We ran HSE06 on BaSr3O3 in R3m and found that its energy of formation is -2.2 eV per atom.
When InGa3P3As in Amm2 (+0.5% uniaxial strain along [001]) is calculated with HSE06, the lattice constant a is 3.970 Å, the lattice constant b is 7.951 Å, the lattice constant c is 11.33 Å, the density is 4.569 g/cm³, the mean distance to the nearest neighbour is 2.398 Å and the shortest distance from As to its first shell of neighbours is 2.471 Å.